First-principles data

When substitutional P on Si site 9 (6 Ti and 3 Si neighbors) in the film of the amorphous Ti₀.₅₀Si₀.₅₀/Si contact (sample 1) is calculated with r2SCAN meta-GGA, the dopant-induced volume change is -0.0684 Å³, the remaining energy difference once the dopant is removed is 0.0011 eV and the absolute residual volume change after dopant removal is 0.18 Å³.